DFT results

When the neutral v_Pt defect in Ga5PtRh4 (P4/mmm) (40-atom cell, chemical potentials of the pure elements) is calculated with SOGGA (remark: doubtful: it includes the strain energy of another functional's geometry), the formation energy is 1.21 eV.
We ran r2SCAN on ordered CuAlS0.5Se1.5 (C2) and found that its formation energy is -0.81 eV per atom.